Simulation summary

Crystal  Symmetry  Method  Result
Cu2NiO3  C2/m  r²SCAN+U  density 6.67 g/cm3; energy relative to competing phases 99 meV/atom
Ta₆IrAu  Pm3̄  the RPA on formation and cohesion (on r²SCAN's orbitals)  energy of formation from the elements within the RPA -0.24 eV/atom; cohesive energy E_coh from ACFDT-RPA 7.61 eV/atom